## HfW2O8 in P-3m1, Mo substituting for W, 1 in 6
r2SCAN+D3(BJ)-ATM results
substitutional energy: 0.69 eV

## ZrP2O7 in Pnnm, (001) surface, 8.2 Å film
DFT-r2SCAN results
electron affinity χ: 5.26 eV

## Mn2RhGa in F-43m, neutral missing Rh atom (V_Rh), 32-atom cell
DFT-PBEsol results
remark: not the ground state; doubtful
mean outward displacement of first-shell atoms from the defect site: -0.189 Å
maximum atomic displacement in the host lattice: 0.293 Å

## orthorhombic SrSnO3 in Pnma, O-site S (S_O) (5-fold site), 1 in 24
DFT-PBEsol results
substitutional energy: 3.66 eV

## Zr2NbPd in P4/mmm, (110) surface, 4.7 Å film
DFT-HSE06 results
remark: doubtful: it includes the strain energy of another functional's geometry
surface energy per unit area: 1.73 J m⁻²

## Ba2Au7Bi in P-4m2, Bi-site Cd (Cd_Bi), 1 in 4
DFT-r2SCAN results
average DOS within approximately ±0.4 eV of the Fermi level: 0.319 states/eV per atom

## HfVSnS6 in Cm
HSEsol results
net magnetic moment μ: 0.11 μ_B/atom

## ordered TlGaS1.5Te0.5 in Pm
DFT-r2SCAN results
calculated band gap: 0.36 eV